Simulation summary

With GW (G0W0@r2SCAN), we obtain for Ga2GeSe (space group I-42d, no. 122) (start: r²SCAN) a computed band gap of 1.33 eV.
Calculations on TaTiSbO6 (space group P-1, no. 2) with r2SCAN yield an average volume per atom of 12.3 Å³ per atom.
With r2SCAN+rVV10, we obtain for AgLaLiTe4 (space group P4/nmm, no. 129) a B0 of 35 GPa.
With r2SCAN, we obtain for Ir2V (space group P-3m1, no. 164) a theoretical density of 17.24 g/cm³, a formation energy with respect to competing phases of 436 meV atom⁻¹, a cohesive energy of 6.44 eV per atom and a density of states at the Fermi level of 0.85 per eV per atom.